DFT results

PBE-D3(BJ) predicts that AlAsO4 in the laumontite (LAU) framework at 1 bar and 270 K has an excess energy over the quartz structure of 13.2 kJ/mol per T.
PBE-D3(BJ) predicts that BPO4 (ATS topology) at T = 470 K and p = 1 bar has an excess energy over the quartz structure of 2.84 kJ/mol per T.
PBE-D3(BJ) predicts that SiO2 in the laumontite (LAU) framework at 6 bar and 250 K has an excess energy over the quartz structure of 11.5 kJ/mol per T.
PBE-D3(BJ) gives GeO2 (ATS topology) at T = 325 K and p = 6 bar an excess energy over the quartz structure of 13.8 kJ/mol per T.